First-principles data

crystal	system	functional	remark	result
bimolecular gas-phase exchange SiH₂Cl₂ + AlI₃ → SiH₂ClI + AlClI₂	-	r2SCAN-D4//ωB97X-D3(BJ)	not checked against measurements	activation enthalpy at 298 K (from separated reactants, singlet path) 41.0 kJ/mol
a-Al₂O₃ slab with 7.2 surface OH per nm²	reaction O-H* + MoO2Cl2 → O-MoO2Cl* + HCl at a full inhibitor layer of 1-octanethiol (bound by OctSH + OH* → C8H17S* + H2O; 4.5 per nm²), less one molecule per cell,, 1.11 nm² cell	optB88-vdW//r2SCAN+rVV10	not checked against measurements; one patch of a glass that a learned potential made; the slab has a lower form	transition-state energy (relative to the separated reactants) -0.11 eV; activation barrier (from the adsorbed state) 0.70 eV; reaction energy (from the separated reactants to the separated products) 0.19 eV